First-principles data

crystal	symmetry	functional	remark	result
FrOs2O6	Fd-3m	r2SCAN	-	maximum spin moment within an atomic sphere 0.65 μ_B; energy of the lowest competing magnetic order relative to the lowest altermagnetic order -0.2 meV per magnetic atom
Mg2V3O8	P6_3mc	r²SCAN+U	-	electron effective mass 4.20 m₀
PdPt2Ag	R-3m	r2SCAN	metallic, and in good metals electrons carry most of the heat	K/G 3.20; longitudinal elastic wave velocity (v_l) 4.21 km s⁻¹; shear sound velocity 1.98 km s⁻¹; average sound speed v_avg 2.23 km s⁻¹; Debye temperature T_D 266 K; minimal lattice thermal conductivity (k_min) 0.73 W/(m K)
KCaRu2O8	P-3m1	r2SCAN	-	cell volume per atom 19 Å^3/atom
scandium oxide chloride (ScOCl)	Pmmn	r²SCAN+rVV10	-	K/G 1.47; longitudinal elastic wave velocity (v_l) 5.13 km s⁻¹; shear sound velocity 3.06 km s⁻¹; average sound speed v_avg 3.39 km s⁻¹; Debye temperature T_D 382 K; minimal lattice thermal conductivity (k_min) 0.90 W/(m K)
Ca3Ru2Ge4	C2/m	r2SCAN	-	unscreened Drude plasma frequency ħω_p 2.79 eV; minimum Drude plasma frequency over polarization directions 1.81 eV; ħω of the lowest plasmon 15.31 eV; total solar absorptance of an opaque surface 50 %; visible light transmittance of a 10 nm film 33 %; spectral width of the hyperbolic regime 0.00 eV
YAu2Ga3	C2/m	r2SCAN	metallic, and in good metals electrons carry most of the heat	K/G 3.33; longitudinal elastic wave velocity (v_l) 3.66 km s⁻¹; shear sound velocity 1.70 km s⁻¹; average sound speed v_avg 1.91 km s⁻¹; Debye temperature T_D 213 K; minimal lattice thermal conductivity (k_min) 0.55 W/(m K)
TaNbRhPt	Pmmm	r2SCAN	-	real dielectric function ε_1(633 nm) 0.29; imaginary part of the dielectric function at 633 nm 37
CaCu5In	I-4m2	r2SCAN	-	mean Bader charge on calcium atoms 1.37 e; mean Bader charge on copper atoms -0.31 e; mean Bader charge on indium atoms 0.18 e
Ba2RhN	P4/mmm	r²SCAN+rVV10	-	stiffness coefficient c11 88.3 GPa; stiffness coefficient c12 21.1 GPa; stiffness coefficient c13 18.4 GPa; stiffness coefficient c33 245 GPa; stiffness coefficient c44 9.0 GPa; stiffness coefficient c66 19.6 GPa
Sr4SbAs	P4/mmm	r²SCAN+rVV10	-	absorption cross section per particle volume (C_abs/V) for a small sphere immersed in water, 400 to 700 nm 7.5 μm²/μm³; absorption cross section per particle volume (C_abs/V) for a small sphere immersed in water, 700 to 1350 nm 11 μm²/μm³
SrAgAlF6	P-31c	r2SCAN	-	mean Bader basin volume V_Bader of Ag 20.7 Å3; mean Bader basin volume V_Bader of Sr 17.8 Å3; mean Bader basin volume V_Bader of Al 3.0 Å3; mean Bader basin volume V_Bader of F 13.8 Å3
Ag2Zn3	R-3m	r2SCAN	-	absorption cross section per particle volume (C_abs/V) for a small sphere immersed in water, 400 to 700 nm 10 μm²/μm³; absorption cross section per particle volume (C_abs/V) for a small sphere immersed in water, 700 to 1350 nm 1.5 μm²/μm³
BaCaPd4In2	P-6m2	r2SCAN	-	mean Bader basin volume V_Bader of Ba 28.9 Å3; mean Bader basin volume V_Bader of Ca 13.9 Å3; mean Bader basin volume V_Bader of Pd 24.4 Å3; mean Bader basin volume V_Bader of In 23.2 Å3
GdYScSbO7	Imma	r2SCAN	-	electron DOS effective mass 0.59 m₀; N_c at 300 K 1.1e+19 cm⁻³; energy of the next same-spin conduction band above the lowest conduction band 0.66 eV; valence-band hole effective mass 1.3 m₀; hole DOS mass m_dh 1.6 m₀; effective density of states at the valence band edge at 300 K 5.2e+19 cm⁻³
ScMg2Pd	Cmcm	r2SCAN	-	bulk modulus 69 GPa
Ni2PdGa3	P4/mmm	r2SCAN	-	stiffness coefficient c11 205 GPa; stiffness coefficient c12 151 GPa; stiffness coefficient c13 161 GPa; stiffness coefficient c33 189 GPa; stiffness coefficient c44 77.5 GPa; stiffness coefficient c66 76.0 GPa
Cs4BaNp3O12	Im-3m	r²SCAN+U	-	d_NN(Np–O) 1.88 Å; d_NN(Ba–O) 2.59 Å; d_NN(Cs–O) 3.17 Å
HfPd2Au2	C2/m	r2SCAN	-	heat of formation -0.6 eV/atom
BaSbP	P2_1/m	r²SCAN+rVV10	-	heat of formation -0.9 eV/atom
CaPdSb	P-6m2	r2SCAN	-	plasma frequency 4.97 eV; rms electron group velocity at E_F 8.10 ×10⁵ m/s; resistivity–mean free path product (ρλ) 16.6 ×10⁻¹⁶ Ω m²; minimum plasma frequency 4.49 eV; largest intraband plasma frequency 5.81 eV; best-axis ρλ 12.1 ×10⁻¹⁶ Ω m²
Rb2C6O4Br2·2H2O	P21/c	HSE06	-	computed E_gap 2.3 eV
RbCdRuCl6	C2	r²SCAN+rVV10	-	site-projected magnetic moment of Ru 0.73 μ_B
BaYPt2	P4/mmm	r2SCAN	-	cell volume per atom 24 Å^3/atom